First-principles data

Q: What does LAK on r²SCAN geometries give for α-Ga2O3 (R-3c) with a 3.12% Sn fraction on the Ga sublattice (1.3×10²¹ cm⁻³) (periodic charge-neutral doping, pristine r2SCAN lattice constants, SOC not included) (remark: not checked against measurements)?
A: The ratio of free-electron concentration to dopant concentration is 1.

Q: What does TASK on r²SCAN geometries give for rhombohedral InGaZnO4 (R3m) with B substituting for 25% of the Zn (3.1×10²¹ dopants per cm³) (layered Ga/Zn ordering, periodically repeated neutral impurities of Cs symmetry, r2SCAN lattice of the pure host crystal, spin-orbit coupling not included) (remark: not checked against measurements; the host is distorted throughout the cell; another form is close in energy, and other methods may prefer it)?
A: The ratio of free-electron concentration to dopant concentration is 1.

Task: estimate the TASK on r²SCAN geometries result for InN:C (P6₃mc) with [C] = 4.5×10²⁰ cm⁻³ (1.39% of In sites) (periodic neutral doping, host r2SCAN lattice, single mirror plane at the site, without spin-orbit coupling) (remark: not checked against measurements).
Answer: ratio of free-electron concentration to dopant concentration 1